DFT results

PBE run on B₃As₃N₈ [No. 6] (remark: doubtful) finished: ΔEf = 0.19 eV per atom
LDA run on TiNbGa2 [Pmmm] finished: density of electronic states g(E) within roughly 0.2 eV on either side of the Fermi level = 0.505 states/eV per atom, avg. Fermi velocity vF = 4.687 10⁵ m/s